Compound & Space group & System & Method & Remark & Result & observed \\
\hline
coloradoite (mercury telluride) & - & - & WC+SOC & - & reflectance (589 nm) 37.71 %; n(589 nm) 2.944; extinction coefficient κ (λ = 589 nm) 1.831; n(193 nm) 1.412; extinction coefficient κ (λ = 193 nm) 1.930 & refractive index 3.753 (at 589 nm) \\
ordered CdS0.375Se0.625 & P3m1, trigonal & neutral native Se interstitial (Se(i)), 48-atom cell, from the pure elements & DFT (LDA) & doubtful: it includes the strain energy of another functional's geometry & formation energy 1.10 eV & - \\
SnGe6S3Te4 & Cm, monoclinic & I replacing S (IS) (next to 3 Ge), 1 in 6 & DFT-PBEsol & - & substitution energy 0.63 eV & - \\
In4TaNb3O16 & C2, monoclinic & - & DFT (LDA) & doubtful: it includes the strain energy of another functional's geometry & formation energy -2.64 eV per atom & - \\
Ta3V3Rh2 & R32, rhombohedral & neutral Ta-on-Rh antisite defect (Ta(Rh)), 32-atom cell & DFT-r2SCAN & - & average nearest-neighbor outward relaxation at the defect site 0.014 Å; largest displacement of a host atom 0.053 Å & - \\
Ba2VN3 & Cmcm, orthorhombic & neutral Ba vacancy (Vac(Ba)), 36-atom cell, from the pure elements & PET-OMat-S (machine-learned potential) & - & formation energy 4.01 eV & - \\
TaRhCu4 & F-43m, cubic & - & HSEsol & - & N(E) within ~0.4 eV of E_F 0.210 states/eV per atom & - \\
SiO2 & P6322 & Pb substituting for Si, 1 in 12 & optB88-vdW & doubtful: it includes the strain energy of another functional's geometry & substitution energy 7.87 eV & - \\
Ni7Al & I4/mmm & (100) surface, 3.5 Å film & PET-OMat-S (machine-learned potential) & - & surface energy γ 2.28 J/m² & - \\
zinc selenide & Cm, monoclinic & Mg replacing Zn (MgZn) (site 3 of 6), 1 in 18 & DFT-r2SCAN & - & cell parameter a 6.956 Å; b 4.016 Å; c 19.84 Å; average bond length at the dopant site (4 nearest neighbors) 2.545 Å; atomic volume change ΔΩ/Ω_0 0.842 % & - \\
cubic pyrochlore scandium pyrogermanate & - & - & DFT-r2SCAN & - & strong-absorption onset (α = 10 μm⁻¹) 5.170 eV; reflectance (589 nm) 12.98 %; n(589 nm) 2.126; extinction coefficient κ (λ = 589 nm) 0.000; n(193 nm) 2.406; extinction coefficient κ (λ = 193 nm) 1.097 & Sc2Ge2O7 (C2/m): refractive index 1.847 \\
Ta4Ru & C2/m, monoclinic & - & DFT-r2SCAN & - & cell parameter a 7.917 Å; b 4.571 Å; c 5.375 Å; mass density 16.17 g/cm3; mean nearest-neighbor separation 2.762 Å; average distance from Ta to its 8 nearest neighbors 2.809 Å & - \\
RhSnS & P-1, triclinic & Se replacing S (SeS), 1 in 12 & AK13 & - & calculated E_LUMO − E_HOMO 0.125 eV & - \\
(0 1 0) Ca2PtAu surface & Amm2, orthorhombic & 5.8 Å film & DFT-PBEsol & - & WF 3.14 eV & - \\
(1 1 0) MoPt4 surface & I4/mmm, tetragonal & 5.8 Å film & v2-sregTM & - & N(E) within ~0.2 eV of E_F 1.342 states/eV per atom & - \\
Ag4Cu & C2/m & (001) surface, 11.4 Å film & DFT-HSE06 & doubtful: the k-mesh, or the interpolation on it, may be too coarse & WF 4.06 eV & - \\